Computed values

formula & symmetry & case & theory & remark & result \\
\hline
Sc2NiCu & Fm-3m & (110) surface, no spin & r2SCAN+rVV10 & - & γ_surf 1.60 J m⁻² \\
AuHg₂O₄P(110) slab & Pbam & - & DFT-r2SCAN & - & valence band maximum below the vacuum level 6.45 eV \\
Ba₁₁FH₂₄KO₃OsRu₃ & Pm & - & DFT-HSE06 & - & calculated band-gap energy 3.11 eV \\
InMgPt & F4̄3m & - & r2SCAN, for the best-conducting or the mean polarisation & above a zero of ε1 at 3.90 eV that is too damped to count & lowest plasmon energy ħω_p (highest-conductivity or averaged polarization) 6.99 eV \\